Calculated properties

| Formula | Space group | System | Method | Typical distance from V to the nearest V [Å] | Typical distance from V to the nearest Si [Å] | Typical distance from Si to the nearest Si [Å] |
|---|---|---|---|---|---|---|
| VSi<sub>2</sub> | P6<sub>2</sub>22 | randomly distributed substitutional Si on V sites, concentration 17% on the vanadium sublattice, 5.8 per 100 sites overall | PBEsol | 3.08 | 2.48 | 2.46 |